First-principles data

* NbMo3Se8 (Pmm2), -0.75% biaxial strain parallel to (001): r²SCAN+D3(BJ) (remark: doubtful) electronic density of states near the Fermi level (within about 0.4 eV) 0.257 states/eV per atom
* indium (I4/mmm), at 3 gigapascals: r²SCAN (remark: doubtful) electronic density of states near the Fermi level (within about 0.2 eV) 0.412 states/eV per atom, mean Fermi velocity ⟨vF⟩ 16.05 10⁵ m/s